First-principles data

| Crystal | Symmetry | System | Functional | Remark | Principal ⁸⁹Y hyperfine value (smallest in size) [MHz] | Principal ⁸⁹Y hyperfine value (middle in size) [MHz] | Principal ⁸⁹Y hyperfine value (largest in size) [MHz] |
|---|---|---|---|---|---|---|---|
| cubic Y2O3 | Ia-3 | vanadium (V, which isn't a vacancy) on Y's site, charge -1, spin 3/2, on the Y site with 6 O at a mean 2.28 Å, about S6 symmetry, nucleus: Y with 6 O at 2.23 to 2.33 Å, 3.45 Å from the atom with the most spin, mean of 6 alike | HSE | hardly checked against measurements for such a metal; the isotropic part lacks core polarization | -0.60 | -0.70 | -0.92 |